DFT results

r2SCAN+D3(BJ)-ATM predicts that Pd5ZnSe (P4/mmm) has a volume of 15 Å³/atom. DFT-r2SCAN gives ordered InP0.2As0.6Sb0.2 (Imm2) a volume of 29 Å³/atom.